Calculated properties

Crystal	System	Method	Remark	Result
amorphous In-Ga-Zn oxide (In:Ga:Zn = 1:3:2)	O atom (neighbours Ga at 1.86 Å (which has 4 O), Ga at 1.92 Å (4 O), Ga at 1.95 Å (3 O); 2.98 Å from the defect) at an O vacancy (charge 0; the missing O was bonded to 2 Ga and 1 Zn; nearest metals Ga at 1.6 Å, Ga at 1.7 Å, Zn at 1.8 Å, Ga at 3.7 Å and Zn at 3.9 Å), 1 eV broadening, energy scale calibrated to ZnO's measured peak	r2SCAN with a full core hole	such values missed their lab check; a learned potential made the glass	oxygen K-edge photoabsorption onset (defined by σ reaching 0.25 Mb) 532.46 eV; centre of gravity of the oxygen K-edge X-ray absorption spectrum over 528–548 eV 538.77 eV; X-ray absorption peak energy Ep (O K edge, 1st of 3 peaks) 534.7 eV; absorption peak position E_peak at the O K edge (peak 2 of 3) 537.7 eV; position of the 3rd of 3 oxygen K-edge X-ray absorption peaks 547.2 eV
a-InGaZnO4 (low density, 4.75 g/cc)	O atom (neighbours Ga at 1.83 Å (which has 4 O), Zn at 1.90 Å (3 O), In at 2.10 Å (5 O); 2.88 Å from the defect) at an O vacancy (charge +2; the missing O was bonded to 2 Ga and 1 Zn; nearest metals Ga at 2.5 Å, Ga at 2.9 Å, Zn at 3.0 Å, Ga at 3.6 Å and In at 3.8 Å), spectral broadening 1 eV, measured ZnO peak used as the energy calibration standard	r2SCAN with half a core hole	such values missed their lab check; a learned potential made the glass	oxygen K-edge photoabsorption onset (defined by σ reaching 0.25 Mb) 532.44 eV; centre of gravity of the oxygen K-edge X-ray absorption spectrum over 528–548 eV 538.83 eV; X-ray absorption peak energy Ep (O K edge, 1st of 4 peaks) 534.6 eV; absorption peak position E_peak at the O K edge (peak 2 of 4) 539.3 eV; position of the 3rd of 4 oxygen K-edge X-ray absorption peaks 543.2 eV; energy of the 4th of 4 peaks in the oxygen K-edge X-ray absorption spectrum 546.7 eV
a-InGaO (In:Ga = 1:5)	O atom (neighbours Ga at 1.81 Å (which has 4 O), Ga at 1.84 Å (4 O), Ga at 2.04 Å (3 O); 2.94 Å from the defect) at an O vacancy (charge 0; the missing O was bonded to 4 Ga; nearest metals Ga at 1.5 Å, Ga at 2.0 Å, Ga at 2.3 Å, Ga at 2.4 Å and Ga at 3.3 Å), spectral broadening 1 eV, measured ZnO peak used as the energy calibration standard	LAK with a full core hole on r2SCAN geometries	such values missed their lab check; a learned potential made the glass	oxygen K-edge photoabsorption onset (defined by σ reaching 0.25 Mb) 532.14 eV; centre of gravity of the oxygen K-edge X-ray absorption spectrum over 528–548 eV 538.64 eV; X-ray absorption peak energy Ep (O K edge, 1st of 2 peaks) 535.3 eV; absorption peak position E_peak at the O K edge (peak 2 of 2) 546.4 eV
amorphous In-Ga-Zn oxide (In:Ga:Zn = 2:1:3)	O atom (neighbours In at 2.13 Å (which has 5 O), In at 2.16 Å (5 O), In at 2.23 Å (6 O), In at 2.27 Å (6 O); 2.84 Å from the defect) at an O vacancy (charge 0; the missing O was bonded to 1 In, 1 Ga and 1 Zn; nearest metals Ga at 1.7 Å, Zn at 1.7 Å, In at 2.2 Å, In at 3.0 Å and Zn at 3.3 Å), 1 eV broadening, energy scale calibrated to ZnO's measured peak	r2SCAN with half a core hole	such values missed their lab check; a learned potential made the glass	oxygen K-edge photoabsorption onset (defined by σ reaching 0.25 Mb) 531.10 eV; centre of gravity of the oxygen K-edge X-ray absorption spectrum over 528–548 eV 538.23 eV; X-ray absorption peak energy Ep (O K edge, 1st of 2 peaks) 533.3 eV; absorption peak position E_peak at the O K edge (peak 2 of 2) 538.9 eV
amorphous phase of In-Ga-Zn-O with 1:4:1 cation stoichiometry	O atom (neighbours Ga at 1.94 Å (which has 4 O), Ga at 1.95 Å (4 O), Ga at 2.06 Å (5 O), Zn at 2.31 Å (5 O)), defect-free quenched configuration #1, spectral broadening 1 eV, measured ZnO peak used as the energy calibration standard	LAK with a full core hole on r2SCAN geometries	such values missed their lab check; a learned potential made the glass	oxygen K-edge photoabsorption onset (defined by σ reaching 0.25 Mb) 532.87 eV; centre of gravity of the oxygen K-edge X-ray absorption spectrum over 528–548 eV 538.34 eV; photon energy at the only peak of the oxygen K-edge X-ray absorption spectrum 534.0 eV
amorphous In-Ga-Zn oxide (In:Ga:Zn = 2:3:1)	O atom (neighbours Ga at 1.96 Å (which has 4 O), Ga at 2.02 Å (5 O), In at 2.19 Å (6 O), In at 2.35 Å (6 O)), defect-free, quenched sample 3, 1 eV broadening, energy scale calibrated to ZnO's measured peak	r2SCAN with half a core hole	such values missed their lab check; a learned potential made the glass	oxygen K-edge photoabsorption onset (defined by σ reaching 0.25 Mb) 532.17 eV; centre of gravity of the oxygen K-edge X-ray absorption spectrum over 528–548 eV 538.54 eV; X-ray absorption peak energy Ep (O K edge, 1st of 2 peaks) 534.0 eV; absorption peak position E_peak at the O K edge (peak 2 of 2) 539.3 eV
a-GaZnO (Ga:Zn = 1:5)	O atom (neighbours Ga at 1.93 Å (which has 4 O), Zn at 1.99 Å (4 O), Zn at 2.06 Å (5 O), Zn at 2.16 Å (4 O)), defect-free quenched configuration #6, spectral broadening 1 eV, measured ZnO peak used as the energy calibration standard	r2SCAN with a full core hole	such values missed their lab check; a learned potential made the glass	oxygen K-edge photoabsorption onset (defined by σ reaching 0.25 Mb) 532.42 eV; centre of gravity of the oxygen K-edge X-ray absorption spectrum over 528–548 eV 538.40 eV; photon energy at the only peak of the oxygen K-edge X-ray absorption spectrum 534.6 eV